Computed values

Q: What does MS0 give for As on the Te site (AsTe) in Rb$_2$KTeH (space group P4/mmm) (1 out of 8) (remark: doubtful: it includes the strain energy of another functional's geometry)?
A: The substitution energy is 2.75 eV.

Q: What does HSE06 give for Au on the Pd site (AuPd) (next to 4 Ag, 2 Nb and 6 Pd) in NbPd$_5$Ag$_2$ (space group I4/mmm) (1 out of 20) (remark: doubtful: it includes the strain energy of another functional's geometry)?
A: The substitution energy is 0.38 eV.

Q: What does OFR2 give for Rb substituting for K (12-fold site) in Ruddlesden-Popper K3Zn2F7 (1 in 6) (remark: doubtful: it includes the strain energy of another functional's geometry)?
A: The substitution energy is 0.06 eV.

Task: estimate the r²SCAN result for Cu on the Au site (CuAu) (5-fold site) in Sr$_2$Au$_3$AgGa$_4$ (space group C222) (1 out of 9).
Answer: substitution energy 0.84 eV

Q: What does optB86b-vdW give for Sn on the Ga site (SnGa) in Sc$_4$RuCu$_2$Ga (space group R$\bar{3}$m) (1 out of 4) (remark: doubtful: it includes the strain energy of another functional's geometry)?
A: The substitution energy is 0.02 eV.

Task: estimate the PBEsol result for Sn substituting for Sb in a sheet of Bi2Sb2Ga2Te9 (1 in 4).
Answer: substitution energy -0.10 eV

Q: What does r²SCAN give for Au substituting for Fe in LiLa2FeO6 (space group R-3) (1 in 4) (remark: not the ground state; doubtful)?
A: The substitution energy is 5.03 eV.

Q: What does HSE06 give for Te on the I site (TeI) in Ac$_3$O$_4$I (space group P4/mmm) (1 out of 4)?
A: The substitution energy is 2.33 eV.

Task: estimate the PBEsol result for N on the O site (NO) (site 3 of 4) in Cu$_2$SO$_5$ (space group C2/m) (1 out of 20) (remark: doubtful).
Answer: substitution energy 4.17 eV

Task: estimate the HSE06+D3(BJ) result for Cl on the I site (ClI) (site 2 of 5) in CdI$_2$ (space group P$\bar{3}$m1) (1 out of 30) (remark: doubtful: it includes the strain energy of another functional's geometry).
Answer: substitution energy -0.33 eV

Task: estimate the PBEsol result for Ti on the vanadium site (Ti$_{V}$) in V$_3$S$_4$ (space group P6$_3$/m) (1 out of 12).
Answer: substitution energy -0.98 eV

Q: What does MACE-MPA-0 (machine-learned potential) give for Ga on the Fe site (GaFe) in Li$_2$FeBr$_4$ (space group Cmmm) (1 out of 4)?
A: The substitution energy is -0.67 eV.

Task: estimate the HSE06 result for Li on the Hf site (LiHf) in AlB2-type HfB$_2$ (1 out of 8).
Answer: substitution energy 3.43 eV

Q: What does r²SCAN give for vanadium on the Cr site in HfNbCr$_4$ (space group F$\bar{4}$3m) (1 out of 16)?
A: The substitution energy is -0.46 eV.

Q: What does HSE06 give for Nb on the Ti site (NbTi) in ZrTi$_2$N (space group Cmmm) (1 out of 18)?
A: The substitution energy is 0.32 eV.

Task: estimate the r²SCAN result for Mn substituting for Ru (next to 3 Al, 1 Co, 7 Cu and 3 Ru) in Ru2CoCu4Al (space group R3m) (1 in 8).
Answer: substitution energy -0.39 eV